DFT results

1. a single Au adatom on Ir(110): transition-state theory on PBEsol (remark: the same calculation in r2SCAN+rVV10 missed its lab check on barriers) single-path hopping rate in the most favorable direction at 25 °C 130 s⁻¹, single-path hopping rate in the most favorable direction at 100 °C 14000 s⁻¹, single-path hopping rate in the most favorable direction at 250 °C 3e+06 s⁻¹, single-path hopping rate in the most favorable direction at 400 °C 5.8e+07 s⁻¹
2. carbon-depositing step CH3C* → CH3* + C* on mixed cobalt/silicon-terminated CoSi2(110): r²SCAN+rVV10//rev-vdW-DF2 (remark: not checked against measurements) reaction energy at infinite separation of the adsorbed species 0.72 eV
3. V_O filled by one H in amorphous In-Sb-O, In:Sb = 5:1, EF = E_CBM, μ referenced to ½O2 and ½H2: HISS (remark: a learned potential made the glass; not checked against measurements; some of its traps are shallow in r2SCAN, and may ionise in a larger cell) standard deviation of the formation energy over sites, charge state -1 0.34 eV
4. TaSi2 (space group P6222), free-standing 1.09 nm thick (0001) film, 5 atomic layers, 300 K, current along [11-20]: PBEsol + non-self-consistent spin-orbit coupling on rescaled r²SCAN geometries (remark: not checked against measurements) ballistic conductance per unit width at E − EF = -0.2 eV 6.91 G₀/nm, ballistic conductance per unit width at E − EF = -0.1 eV 7.56 G₀/nm, ballistic conductance per unit width at E − EF = +0.1 eV 8.86 G₀/nm, ballistic conductance per unit width at E − EF = +0.2 eV 7.94 G₀/nm
5. hexagonal lanthanum sesquioxide (space group P-3m1, trigonal), hafnium incorporated on the lanthanum sublattice, spin magnetic moments of 1 and 0 μB in charge states 0 and -1, respectively, metastable in charge state 0: HISS (remark: one charge is never the lowest (negative U); such barriers missed their lab check, and real ones can be far lower) height of the crossing point above the initial-state minimum in the configuration coordinate diagram, electron capture at q = 0 0.04 eV, ΔEb for e⁻ capture (Marcus), initial charge state 0 0.05 eV
6. reaction Pt(acac)2(g) + 3/4 CH3CH2OH(g) → Pt(s) + 7/4 Hacac(g) + 3/4 CH3CHO(g) + 3/8 C2H4(g) + 1/2 CO(g), Hacac: acetylacetone (enol), acac: acetylacetonate: optB88-vdW//rev-vdW-DF2 (remark: this method missed its lab check, putting depositions too far uphill) reaction energy (electronic) 0.05 eV, Gibbs reaction energy at 200 °C, all gases at 1 bar each -1.53 eV, Gibbs reaction energy at 300 °C, all gases at 1 bar each -1.81 eV, Gibbs reaction energy at 400 °C, all gases at 1 bar each -2.09 eV
7. reaction SiCl* → Cl* + Si* on Si-terminated tetragonal WSi2(112) precovered with 12.1 O per nm², periodic surface cell of 1.24 square nanometres: r²SCAN+rVV10//rev-vdW-DF2 (remark: not checked against measurements; the surface itself rearranges; the layer rearranges into a higher form than its reference, and a lower one may exist; an adsorbed state may be short-lived; may include a further rebuilding of the surface; the products may have a lower form, or attract) reaction energy at infinite separation of the adsorbed species -0.47 eV
8. AlF adsorbed on Al-terminated NiAl(100): rev-vdW-DF2 ZPE change on adsorption 0.05 eV, adsorbate net charge from Bader charge analysis -0.03 e, ΔΦ (after minus before adsorption) at one adsorbate per 1.0 nm² 0.86 eV, highest-frequency harmonic mode of the adsorbate 784 cm-1
9. a CuInP2S6-type monolayer of CuScP2Se6, in a form with no polar shift, on its own relaxed lattice: r²SCAN (remark: not checked against measurements) ΔE relative to the polar state 97.07 meV per 10-atom cell
10. three-coordinated Si defect (2 × Si, 1 × O neighbors) near the interface of Si(001) with HfSiO4, 0.7 Å into the Si from interface 1, the upper (001) face of Si against HfSiO4, total charge 0, reaction: Si-H + HF → Si-F + H2: RPBE (remark: one path at one site in one model; not checked against measurements) E(initial) w.r.t. isolated passivated site (q = 0) + gas-phase HF 0.67 eV, TS energy vs. isolated neutral passivated site + HF(g) 1.07 eV, E_final − [E(isolated neutral passivated site) + E(HF, gas)] -0.37 eV, total-energy change from separated reactants to separated products -0.98 eV
11. amorphous gallium-zinc oxide (1:2 Ga:Zn), O atom (bonded to 2 Ga and 1 Zn at 1.84 to 1.94 Å), defect-free, melt-quenched sample 5: LAK on r²SCAN geometries (remark: such values missed their lab check; a learned potential made the glass) ¹⁷O quadrupole coupling constant (C_Q) 4.65 MHz
12. Si (elemental silicon), selenium–oxygen defect pair (Se_{Si}–O_{i}), most stable configuration of each charge state: HSE06 lowest principal value of the force dipole tensor at defect charge q = 0 (positive when it dilates the crystal) 5.4 eV, median of the three elastic dipole tensor eigenvalues for the defect with charge 0 (positive when the crystal tends to expand) 6.5 eV, largest principal value of the elastic dipole tensor in charge state 0 (positive for lattice expansion) 15.5 eV
13. free-standing SnO2(100) thin film (rutile, P42/mnm, 6 cation layers), 2×1 supercell, 3 HF adsorbed on each surface per 30 Å² cell: PBEsol on r²SCAN+rVV10 geometries (remark: not checked against measurements) surface formation energy (mean of both faces, relative to the crystal and free HF at 0 K) -0.8 J m-2, total energy minus the energies of bulk rutile (P42/mnm) and isolated HF at 0 K -249.4 meV per cation, ΔE per adsorbed HF with respect to the clean film (negative when adsorption is favored) -1.300 eV
14. gas-phase dissociation PCl2(hmds) → PCl(hmds) + Cl, hmds: bis(trimethylsilyl)amido: B2GP-PLYP-D3(BJ)//ωB97X-D3(BJ) (remark: not checked against measurements) dissociation energy at 0 K 3.31 eV
15. monoclinic HfO2 (space group P21/c), F on O's site, threefold O site, charge +1: r²SCAN + T-matrix (remark: not checked against measurements; the defect's scattering is probably a little low; a charged defect's resonance can depend on the cell's size; the host's anharmonic force constants fit less well than usual) ν_res, lowest resonant scattering frequency of phonons, sharp or broad, from phase shifts 6.7 THz
16. gas-phase oxidative addition Pt(CH3)2(cod) + CH3CH2I → Pt(C2H5)(CH3)2(cod)I, cod: 1,5-cyclooctadiene: ωB97M-V//ωB97X-D3(BJ) (remark: this method missed its lab check on activation energies; backside and radical paths weren't searched) enthalpy of the singlet transition state relative to the separated reactants at 298 K 153.5 kJ/mol